Q: What does PET-MAD-S 1.6 (machine-learned potential) give for MgIr2ZnGa2 [P-3m1] (remark: without LO-TO splitting)?
A: The highest Γ-point phonon frequency is 324 cm⁻¹.

Q: What does DFT-PBEsol give for SnHf3CGe3 [P3m1] (with the lattice vectors of SnPb3CGe3) (remark: without LO-TO splitting)?
A: The highest Γ-point phonon frequency is 612 cm⁻¹.

Q: What does DFT-PBEsol give for NbRuSi [P-6m2] (remark: without LO-TO splitting)?
A: The highest Γ-point phonon frequency is 372 cm⁻¹.

Task: estimate the PET-OMAD-S (machine-learned potential) result for In2GaAlSb4 [P3m1] (remark: without LO-TO splitting).
Answer: highest Γ-point phonon frequency 302 cm⁻¹

Task: estimate the hybrid DFT (HSE06) result for NbPd [P4/nmm] (remark: without LO-TO splitting).
Answer: highest Γ-point phonon frequency 239 cm⁻¹

Q: What does SevenNet-0 (machine-learned potential) give for CrRh4 [I4/m] ([100] axis strained uniaxially by -0.5%) (remark: without LO-TO splitting)?
A: The highest Γ-point phonon frequency is 203 cm⁻¹.

Task: estimate the DFT-PBEsol result for BaLuO6Br [P312] (at 6 GPa) (remark: without LO-TO splitting).
Answer: highest Γ-point phonon frequency 649 cm⁻¹

Q: What does PET-MAD-S 1.6 (machine-learned potential) give for BaMg2AgGa [I4mm] (remark: without LO-TO splitting)?
A: The highest Γ-point phonon frequency is 225 cm⁻¹.

Q: What does DFT (LDA) give for HfPdNiGa [F-43m] (remark: without LO-TO splitting)?
A: The highest Γ-point phonon frequency is 171 cm⁻¹.

Task: estimate the rVV10 result for KVOBr3Cl [P1] (remark: without LO-TO splitting).
Answer: highest Γ-point phonon frequency 905 cm⁻¹

Q: What does DFT (r2SCAN) give for CuGe2Te3 [Imm2] (remark: without LO-TO splitting)?
A: The highest Γ-point phonon frequency is 167 cm⁻¹.

Q: What does SevenNet-0 (machine-learned potential) give for hexagonal MnCoGe [P6_3/mmc] (under uniaxial strain of +3% in the [11-20] direction, other dimensions fixed) (remark: without LO-TO splitting)?
A: The highest Γ-point phonon frequency is 239 cm⁻¹.

Q: What does DFT-PBEsol give for ordered La3N2Te0.5S0.5 [C2/m] (remark: without LO-TO splitting)?
A: The highest Γ-point phonon frequency is 370 cm⁻¹.

Task: estimate the optB88-vdW result for AuRhS2 [R-3m] (remark: without LO-TO splitting).
Answer: highest Γ-point phonon frequency 424 cm⁻¹

Q: What does DFT (LDA) give for PtAu [R-3m] (on the lattice of PtPd) (remark: without LO-TO splitting)?
A: The highest Γ-point phonon frequency is 233 cm⁻¹.

Task: estimate the DFT (LDA) result for Ti6Ga2O [Fm-3m] (remark: without LO-TO splitting).
Answer: highest Γ-point phonon frequency 538 cm⁻¹

Task: estimate the r2SCAN+D3(BJ) result for Ga2SnSi3O11 [P1] (remark: without LO-TO splitting).
Answer: highest Γ-point phonon frequency 1102 cm⁻¹

Q: What does rVV10 give for InSbGeTe4 [R3m] (remark: without LO-TO splitting)?
A: The highest Γ-point phonon frequency is 157 cm⁻¹.

Task: estimate the DFT (r2SCAN) result for RbLi2AsBr6 [R-3] (with the lattice vectors of RbLi2SbBr6) (remark: without LO-TO splitting).
Answer: highest Γ-point phonon frequency 269 cm⁻¹

Q: What does hybrid DFT (HSE06) give for RbHgAlF6 [P312] (remark: without LO-TO splitting)?
A: The highest Γ-point phonon frequency is 553 cm⁻¹.

Q: What does DFT (r2SCAN) give for Rb2BaCd2O4 [C2/m] (on the lattice of Cs2BaCd2O4) (remark: without LO-TO splitting)?
A: The highest Γ-point phonon frequency is 470 cm⁻¹.

Q: What does DFT (r2SCAN) give for BVO4 [I41/amd] (remark: without LO-TO splitting)?
A: The highest Γ-point phonon frequency is 1016 cm⁻¹.

Task: estimate the DFT (r2SCAN) result for Ca3W2N6 [I4/mmm] (-1.2% biaxial strain in the (001) plane) (remark: without LO-TO splitting).
Answer: highest Γ-point phonon frequency 933 cm⁻¹

Task: estimate the DFT (LDA) result for Pt3Cd [Pm-3m] (biaxially strained by +1.6% in the (001) plane, cell otherwise fixed) (remark: without LO-TO splitting).
Answer: highest Γ-point phonon frequency 191 cm⁻¹

Q: What does DFT (r2SCAN) give for InBN2 [P-4m2] (-1.5% biaxial strain in the (110) plane) (remark: without LO-TO splitting)?
A: The highest Γ-point phonon frequency is 903 cm⁻¹.

Task: estimate the hybrid DFT (HSE06) result for Y2Ni2Te [P-6m2] (-2% biaxial strain in the (0001) plane) (remark: without LO-TO splitting).
Answer: highest Γ-point phonon frequency 262 cm⁻¹

Q: What does DFT-PBEsol give for ZrNiZnAl [P-6m2] (remark: without LO-TO splitting)?
A: The highest Γ-point phonon frequency is 340 cm⁻¹.

Task: estimate the DFT-PBEsol result for Ba4N2HBr [R-3m] (remark: without LO-TO splitting).
Answer: highest Γ-point phonon frequency 717 cm⁻¹

Task: estimate the DFT (r2SCAN) result for K2CdSnS4 [C2] (remark: without LO-TO splitting).
Answer: highest Γ-point phonon frequency 351 cm⁻¹

Q: What does HSE12s give for W2P [I4/mcm] (with the lattice vectors of W2B) (remark: without LO-TO splitting)?
A: The highest Γ-point phonon frequency is 523 cm⁻¹.

Task: estimate the DFT (r2SCAN) result for RaSrSTe [R3m] (under uniaxial strain of +3% in the [0001] direction, other dimensions fixed) (remark: without LO-TO splitting).
Answer: highest Γ-point phonon frequency 173 cm⁻¹

Q: What does DFT-PBEsol give for ordered In0.4Ga0.2Al0.4N [I-4m2] (remark: without LO-TO splitting)?
A: The highest Γ-point phonon frequency is 713 cm⁻¹.